Computed values

HSE06 gives LiInTe2 (space group P-3m1, No. 164) (P = 2 GPa) a lowest optical phonon at the zone centre (negative if imaginary) of 91.25 cm⁻¹.